Calculated properties

r²SCAN gives U₂Sn₅Bi in Pmmm a mass density of 10.13 g/cm³, an energy above the convex hull of competing phases of 29 meV/atom, a cohesive energy per atom of 3.91 eV atom⁻¹ and a DOS(EF) of 0.57 per eV per atom. r²SCAN gives Ca₃O₂(CN₂) in P3̄m1 a mass density of 2.88 g/cm³, an energy above the convex hull of competing phases of 26 meV/atom and a cohesive energy per atom of 5.74 eV atom⁻¹. r²SCAN gives ThOs₂Si₂ in I4/mmm a mass density of 12.75 g/cm³, an energy above the convex hull of competing phases of -146 meV/atom, a cohesive energy per atom of 7.13 eV atom⁻¹ and a DOS(EF) of 0.49 per eV per atom. r²SCAN predicts that Sr2OsIr3 in R-3m has a mass density of 13.70 g/cm³, a cohesive energy per atom of 5.67 eV atom⁻¹ and a DOS(EF) of 0.77 per eV per atom.